Simulation summary

Within DFT-HSE06, As on Si's site in 4H-SiC (P63mc) (in its lowest form at each charge) (remark: not checked against measurements) is found to have a lowest eigenvalue of the elastic dipole tensor in charge state +1, with the Fermi level at the VBM (positive for lattice expansion) of 0.1 eV, an intermediate principal component of the defect elastic dipole in charge state +1, Fermi energy at the valence-band maximum, positive for a defect that expands the host of 4.0 eV and a largest principal value of the elastic dipole tensor in charge state +1 with the Fermi level at the VBM (positive for lattice expansion) of 4.0 eV.

The As_O defect in α-Al2O3 (R-3c) (in its lowest form at each charge) was studied in DFT-r2SCAN (remark: the supercell may bias an open shell's anisotropy; not checked against measurements), where its minimum principal component of the elastic dipole tensor for q = 0 (positive = expansive) equals 18.8 eV, its second-largest principal component of the elastic dipole tensor for charge state 0 (positive if the defect expands the lattice) equals 33.3 eV and its largest principal value of the elastic dipole tensor in charge state 0 (positive for lattice expansion) equals 42.8 eV.